Calculations on Cu8Si in I4/mmm with PET-OMat-S (machine-learned potential) yield an elastic constant C44 of 76.86 GPa, a Poisson's ratio (Hill average) of 0.346, a longitudinal speed of sound in a polycrystal of 5.012 km/s, a transverse speed of sound in a polycrystal of 2.430 km/s and an elastic Debye temperature of 356.5 K.

Calculations on TiCu2(100) in Cmcm (11.8 Å thick film) with r²SCAN+D3(BJ)-ATM yield a density of states within about 0.4 eV of the Fermi level of 0.894 states/eV per atom.

With PBEsol, we obtain for Ti5B2Se in I4/mcm a density of states within about 0.4 eV of the Fermi level of 1.028 states/eV per atom.

With HSEsol, we obtain for Ga5N2PAs2(11-20) in R3m (5.5 Å thick film) (remark: doubtful: it includes the strain energy of another functional's geometry) a surface energy of 0.62 J/m².

Calculations on Cd substituting for Ta in theta-TaN in P-6m2 (1 in 18) with r²SCAN-L yield a density of states within about 0.4 eV of the Fermi level of 0.190 states/eV per atom.

Calculations on the V_Te (q = 0) defect (next to 3 Pd and 1 Ta) in a sheet of TaPdNiTe3 (vs. pure elements, 36 atoms/cell) with PET-OMat-S (machine-learned potential) yield a formation energy of 1.83 eV.

With HSE06+D3(BJ), we obtain for the Sb_S defect in Se2S in C2 (1 in every 18 substituted) a computed widest gap near the Fermi level of 0.998 eV and a computed gap between filled and empty levels of 0.000 eV.

With vdW-DF3-opt2, we obtain for Sc2PdAg(110) in Fm-3m (9.4 Å thick film) (remark: doubtful: it includes the strain energy of another functional's geometry) a surface energy of 1.34 J/m².

Calculations on the K_Sc defect in wolframite-type scandium orthotantalate in P2/c (1 in every 8 substituted) with PBEsol yield a net spin moment of the cell of 2 μB and a largest spin moment on one atom of 0.414 μB.

Calculations on the Ta_Nb defect (site 1 of 5) in Nb14ZnSn in P4/mmm (1 in every 28 substituted) with HSE06 yield a density of states within about 0.4 eV of the Fermi level of 0.855 states/eV per atom.

Calculations on GaAl2PAs2(100) in Immm (5.4 Å thick film) with vdW-DF3-opt2 yield a work function of 4.92 eV.

Calculations on PdAu2Sn4(110) in C2/m (7.8 Å thick film) with r2SCAN yield a computed band gap of 0.00 eV.

Calculations on the (100) surface of Cd2OSe in Pnma (15.0 Å film) with r2SCAN yield a surface energy of 0.51 J/m².

With PET-OMat-S (machine-learned potential), we obtain for Mg4In3(0001) in P63/m (10.6 Å thick film) a surface energy of 0.37 J/m².

Calculations on a neutral Ti vacancy in TiRuO3 in R-3 (40-atom cell) with PBEsol yield a computed gap between filled and empty levels of 0.000 eV.

With rVV10, we obtain for erbium at the lead position in PbO in P4/nmm (substituted fraction x = 1/16) a substitution energy of -3.20 eV.

Calculations on a (101) film of La3Ta2N6 (about 12 Å thick, with Sb for the outermost Ta) with r2SCAN yield a work function of 3.85 eV.

Calculations on an atomically thin sheet of TaW2SnS8 in Cm (1-layer-thick film) with rVV10 yield a work function of 5.93 eV.

Calculations on the (100) surface of BaCrO4 in Pnma (9.0 Å film) with r2SCAN yield an electron affinity of 2.98 eV.

With SOGGA, we obtain for BaIrAs2(001) in Cmcm (4.5 Å thick film) a work function of 2.86 eV.

With mBEEF, we obtain for TaRh2Al(100) in I4/mmm (8.1 Å thick film) a surface energy of 2.45 J/m².

With rVV10, we obtain for the Cu_Pb defect in galena (lead monosulfide) in Fm-3m (Cu doping level: 12.5%) a computed widest gap near the Fermi level of 0.347 eV and a computed gap between filled and empty levels of 0.000 eV. Experimentally, undoped PbS (cubic, Fm-3m) has a band gap of 0.41 eV (298 K).

With PBEsol, we obtain for Ba substituting for La (20-fold site) in LaCo4B in P6/mmm (1 in 6) a substitution energy of 1.98 eV.

With MEAM (force field), we obtain for NiAl5 in P-3m1 an elastic constant C44 of 38.11 GPa, a Poisson's ratio (Hill average) of 0.350, a longitudinal speed of sound in a polycrystal of 6.134 km/s, a transverse speed of sound in a polycrystal of 2.949 km/s and an elastic Debye temperature of 397.6 K.